DFT results

PET-MAD-S 1.6 (machine-learned potential) gives a neutral zirconium-on-aluminum antisite (site 3 of 3) in monoclinic Zr-Al compound ZrAl$_3$ in C2/m (32-atom cell, Al-rich) a formation energy of 2.5 eV.
DFT (LDA) predicts that ZrIr4Sn6 in I-42m has a density of states within about 0.4 eV of the Fermi level of 0.449 states/eV per atom.
DFT-PBEsol predicts that a (110) film of Ca3Mg2Al (about 11 Å thick, with Ba for the outermost Ca) has a mean distance to the nearest neighbour of 3.296 Å, a height between the outermost atoms of 9.678 Å and a distance from a replaced site to the nearest atom of the rest of the film of 3.444 Å.
DFT (r2SCAN) gives trigonal Ba-Mg-Sn compound Ba$_2$MgSn$_6$ in P$\bar{3}$m1 a formation energy of -0.5 eV per atom.